At the r2SCAN level, CuReO₄ [P2/c, no. 13] shows an energy of the cheapest swap of two unlike atoms of 4.05 eV.

According to r2SCAN+rVV10, CaGa₂Te₄ [Cccm, no. 66] (elements: metals) (remark: another defect is cheaper) has an energy of the cheapest swap of two unlike atoms of 2.94 eV.

At the r2SCAN level, CuZr₂N₃ [R3̄m, no. 166] (elements: metals) shows an energy of the cheapest swap of two unlike atoms of 2.95 eV.

According to r2SCAN+rVV10, Cs₂AsTe₃ [P2₁/c, no. 14] has an energy of the cheapest swap of two unlike atoms of 0.76 eV.

At the r2SCAN level, SmOsGe [I4/mmm, no. 139] (elements: metals) shows an energy of the cheapest swap of two unlike atoms of 3.16 eV.

According to r2SCAN+rVV10, YCdPSe [P3m1] (elements: metals) has an energy of the cheapest swap of two unlike atoms of 1.50 eV.

At the r2SCAN level, W₅Si₆ [I4/mmm, no. 139] (elements: metals) shows an energy of the cheapest swap of two unlike atoms of 3.35 eV.

At the r2SCAN level, MnFeSi [Pnma] (elements: metals) shows an energy of the cheapest swap of two unlike atoms of 0.50 eV.

According to r2SCAN, Ta3Co20B6 [Fm-3m] (elements: metals) has an energy of the cheapest swap of two unlike atoms of 0.81 eV.

At the r2SCAN level, Nd₃SbSe₃ [R3c, no. 161] (elements: metals) shows an energy of the cheapest swap of two unlike atoms of 6.04 eV.

At the r2SCAN level, NbCu4Si2 [P42/mnm] (elements: metals) shows an energy of the cheapest swap of two unlike atoms of 1.76 eV.

At the r2SCAN level, VNiP [Pnma, no. 62] shows an energy of the cheapest swap of two unlike atoms of 1.28 eV.